Simulation summary

A Pb_Ga center (next to 1 As and 3 Sb) in In₅Ga₂AsSb₆ (Cm) (1 in 6) was studied in PET-MAD-S 1.6 (machine-learned potential), where its ΔE_sub equals 0.82 eV.
Within PET-MAD-S 1.6 (machine-learned potential), an In_Si center in ε-FeSi-type NiSi (1 in 16) is found to have a ΔE_sub of 0.62 eV.
A Hf_Ti center in Ti₂Pt₃Ni₃ (Pmmm) (1 in 8) was studied in r²SCAN, where its ΔE_sub equals -0.34 eV.
A Ga_Zn center (next to 3 Pd) in Ba₄PdCuZn₂ (P6̄m2) (1 in 8) was studied in HSE06, where its ΔE_sub equals -0.34 eV.
Within PET-OMat-S (machine-learned potential), a Ni_Co center in TaNbRu₅Co (P4/mmm) (1 in 4) is found to have a ΔE_sub of -0.29 eV.
A Ge_Ni center in FePt₂Ni (P4/mmm) (1 in 8) was studied in PET-OMat-S (machine-learned potential), where its ΔE_sub equals -0.07 eV.
Within HSE06, a Si_W center in WAl₁₂ (Im3̄) (1 in 4) is found to have a ΔE_sub of 2.63 eV.
Within rev-vdW-DF2, a Bi_Ga center (site 1 of 2) in ε-GaSe (1 in 16) is found to have a ΔE_sub of 2.07 eV.
Within r²SCAN, a Re_Nb center in Nb₃Te (Pm3̄n) (1 in 24) is found to have a ΔE_sub of 1.36 eV.
Cu substituting for Ni in NiBiTe (Pmn21) (1 in 8) was studied in r²SCAN, where its ΔE_sub equals 0.43 eV.
Within r²SCAN+D3(BJ)+SOC, a P_Se center in Cd₂ZnSeTe₂ (Cm) (1 in 6) (remark: doubtful: it includes the strain energy of another functional's geometry) is found to have a ΔE_sub of 1.83 eV.
Within LDA, an Al_Zn center (site 1 of 3) in Cd₃Zn₃S₅Se (P1) (1 in 6) (remark: doubtful: it includes the strain energy of another functional's geometry) is found to have a ΔE_sub of 0.59 eV.
Within SevenNet-0+D3(BJ) (machine-learned potential), a Cl_Te center (site 3 of 4) in Zn₂SeTe (P3m1) (1 in 12) is found to have a ΔE_sub of -0.61 eV.
Nb substituting for W in V3W (P4/mmm) (1 in 8) was studied in MACE-MPA-0 (machine-learned potential), where its ΔE_sub equals 0.39 eV.
A Ta_Cd center in CdSe (Fm3̄m) (1 in 27) was studied in r²SCAN, where its ΔE_sub equals 0.82 eV.
Fe substituting for W in tetragonal WO3 (P4/ncc) (1 in 8) was studied in HSE06 (remark: doubtful: the cell isn't fully relaxed), where its ΔE_sub equals 8.92 eV.
A Sb_As center in Sc₂PAs (P4/mmm) (1 in 8) was studied in r²SCAN+rVV10, where its ΔE_sub equals 1.52 eV.
An In_Hg center in Cu₂HgSnSTe₃ (Cm) (1 in 4) was studied in r²SCAN, where its ΔE_sub equals -0.23 eV.
Within AM05, Pt substituting for Rh in Zr6RhSn (Pm-3) (1 in 4) (remark: doubtful: it includes the strain energy of another functional's geometry) is found to have a ΔE_sub of -1.10 eV.
Within HSE06, Pb substituting for Sc (site 2 of 2) in YScO3 (R3) (1 in 8) is found to have a ΔE_sub of 7.84 eV.
Within PET-OMat-S (machine-learned potential), a K_Sr center in Sr₂TiRuO₆ (Fm3̄m) (1 in 8) is found to have a ΔE_sub of 2.87 eV.
A Te_Sb center in Cs₂K₂ZnSb₂ (R3̄m) (1 in 8) was studied in r²SCAN+rVV10, where its ΔE_sub equals -0.06 eV.
Within HSE06, an O_N center (next to 3 Hf and 3 Zr) in Hf₃ZrC₃N (Cm) (1 in 6) is found to have a ΔE_sub of -1.69 eV.
A Si_V center in B2 VRu (1 in 16) was studied in r²SCAN+SOC, where its ΔE_sub equals -1.73 eV.
A W_Mo center (site 1 of 3) in Mo₂STe₃ (P6̄m2) (1 in 12) was studied in optB86b-vdW (remark: doubtful: it includes the strain energy of another functional's geometry), where its ΔE_sub equals 0.24 eV.
A Fe_Ta center (site 2 of 2) in 4Hb-TaSe₂ (1 in 12) was studied in BEEF-vdW (remark: doubtful: it includes the strain energy of another functional's geometry), where its ΔE_sub equals 1.47 eV.
Mg substituting for Cu in Ba2Cu2SSe2 (C2/m) (1 in 8) was studied in GGA-PBEsol, where its ΔE_sub equals -0.61 eV.
A Zr_Hg center in HgTe (P3₂21) (1 in 12) was studied in optB86b-vdW (remark: doubtful: it includes the strain energy of another functional's geometry), where its ΔE_sub equals -0.91 eV.
Within r²SCAN, Au substituting for Ta in B-Ta2O5 (C2/c) (1 in 12) (remark: doubtful) is found to have a ΔE_sub of 12.48 eV.
Sn substituting for Bi (site 1 of 3) in Bi3SbSe3Te3 (Cm) (1 in 12) was studied in HSE06+D3(BJ) (remark: doubtful: it includes the strain energy of another functional's geometry), where its ΔE_sub equals 0.32 eV.
A Mn_Rh center in RuRhCo (P3m1) (1 in 9) was studied in HSE06 (remark: doubtful: it includes the strain energy of another functional's geometry), where its ΔE_sub equals -0.07 eV.
Within r²SCAN, Ni substituting for Au (4-fold site) in BaAu2GaAl (Cmme) (1 in 12) is found to have a ΔE_sub of 1.02 eV.